First-principles data

1. interstitial O near the interface of amorphous HfO2 on amorphous InGa3Zn2O8, 0.2 Å into the amorphous InGa3Zn2O8 from interface 1, bonded to 1 Hf + 1 O + 1 Zn at charge 0, bonded to 1 Hf + 1 In + 1 Zn at charge -2: TASK (remark: one site in one model; a metastable level in HSE06; the glass itself may hold the carrier; includes a wider rearrangement of the stack; the defect moves or rebonds away from this site; not converged with the cell's size; its depth differs with its charge; the same calculation in HSE06 missed its lab check) E<sub>t</sub> − E<sub>v</sub> (-1/-2), a-InGa<sub>3</sub>Zn<sub>2</sub>O<sub>8</sub> 0.51 eV